DFT-r2SCAN run on FeAl (Pm-3m, #221), tensile loading in the [111] direction, uniaxial stress state (remark: not checked against measurements; a lower, probably false magnetic state was set aside; run without spin, though a magnetic state lies lower at the highest stress; in r2SCAN an instability sets in before the peak) finished: engineering strain at the peak of the tensile stress–strain curve = 25 %
DFT-PBEsol run on corundum-type Ga2O3, Mg_Ga center, in the q = +1 charge state finished: smallest eigenvalue of the on-site force-constant matrix of Mg = 9.4 eV/Å², intermediate principal value of the onsite force-constant tensor Φ_ii of the magnesium atom = 12.1 eV/Å², largest eigenvalue of the on-site force-constant matrix of Mg = 21.9 eV/Å²